Formula; Symmetry; Case; Theory; Remark; Isotropic ¹¹⁹Sn hyperfine coupling a [MHz]; Axial ¹¹⁹Sn hyperfine coupling b (A∥ = a + 2b) [MHz]
wurtzite GaN; P63mc; Sn on Ga's site next to interstitial H, charge +1, spin 1/2, about Cs symmetry, nucleus: Sn with 3 N at 2.07 to 2.08 Å, part of the defect and with the most spin; HSE06; "this charge is never the stable one; the isotropic part lacks core polarization"; -10971; -300